crystal; symmetry; case; method; remark; result
LaPbSbO6; P312, trigonal; P = 5 GPa; BLYP; -; calculated lowest direct bandgap 2.131 eV
CrMn2Ni; Fm-3m, cubic; +3.6% equibiaxial strain in (001); PBEsol; "doubtful; without LO-TO splitting"; highest-frequency Γ mode without LO–TO splitting 270 cm⁻¹